Calculated properties

formula	space group	method	remark	E$_{f}$ [eV per atom]
MgZn3S4	Pmm2	TM	doubtful: it includes the strain energy of another functional's geometry	-0.94
Ba$_{2}$Sr$_{2}$Ag$_{4}$SbAs$_{3}$	Cm	AM05	doubtful: it includes the strain energy of another functional's geometry	-0.83
Mg$_{3}$RhCu$_{2}$	P$\bar{3}$m1	PET-OMat-S (machine-learned potential)	-	-0.24
Hf2Zr2C	P-3m1	DFT-LDA	-	-0.42